First-principles data

1. wurtzite aluminum nitride (P63mc, No. 186), cobalt substitutional on aluminum, charge -2, spin 1, about C1 symmetry, nucleus: N with 3 Al at 1.81 to 1.82 Å and 1 Co at 2.11 Å, 2.11 Å from the atom with the most spin: DD-PBE0 on HSE06 geometries (remark: the sign means little, as η is near 1) quadrupole coupling eQVzz/h of ¹⁴N -0.37 MHz